| Formula | Symmetry | System | expt. | Theory | Remark | Result |
|---|---|---|---|---|---|---|
| LuIn2Ga | P4/mmm | under uniaxial strain of +1.6% in the [100] direction | - | PBEsol | - | density of states within about 0.2 eV of the Fermi level 0.394 states/eV per atom; mean Fermi velocity 7.526 10⁵ m/s; uniaxial stress, positive in tension 1.365 GPa |
| rutile TiO2 | P42/mnm | - | smallest direct gap = 3.2 eV (rutile) | AM05 | - | calculated smallest direct gap 1.848 eV |
| Sb4As3I3 | C2/m | +2% biaxial strain in the (001) plane, other dimensions held | - | PBE+D3(BJ) | - | density of states within about 0.2 eV of the Fermi level 0.442 states/eV per atom; energy relative to the unstrained cell 6.448 meV/atom; mean in-plane stress, positive in tension 1.700 GPa |
| GeSiO4 | Cmmm | (001) biaxial strain, ε = +2.4% | - | PBEsol | - | lattice constant a 6.208 Å; lattice constant b 6.276 Å; lattice constant c 2.750 Å; density 5.106 g/cm³; mean distance to the nearest neighbour 1.825 Å; shortest distance from Si to its first shell of neighbours 1.793 Å |
| SnTe2 | Fd-3m | - | - | HSE06 | - | calculated band gap 0.00 eV |
| SrTiO3 | Pm-3m | lattice fixed to that of SrFeO3 | unstrained SrTiO3 (cubic perovskite, Pm-3m): bulk modulus = 173.3 GPa | PBEsol | - | bulk modulus 258 GPa |
| Y2GeSiO7 | Cm | - | - | r2SCAN | - | calculated smallest direct gap 5.147 eV |
| TaNbS4 | P-3m1 | - | - | r2SCAN+D3(BJ) | doubtful | density of states within about 0.4 eV of the Fermi level 0.623 states/eV per atom |
| TiTaAlC | P-3m1 | - | - | PBEsol | - | density of states within about 0.2 eV of the Fermi level 0.273 states/eV per atom |
| Zn2Mn2N | Cmmm | - | - | PET-OMat-S (machine-learned potential) | doubtful: it relaxed to a cell whose proportions differ from the given one's by over 8% | volume 12.9 Å³ per atom |
| Sn2Si3Ge5 | R3m | +1.5% axial strain along [0001] at fixed cross-section | - | PBE | - | energy relative to the unstrained cell 2.229 meV/atom; uniaxial stress, positive in tension 1.877 GPa |
| TlInS2-III | - | (11-20) biaxial strain, ε = -1% | - | PBEsol | - | lowest optical phonon at the zone centre (negative if imaginary) 35.99 cm⁻¹ |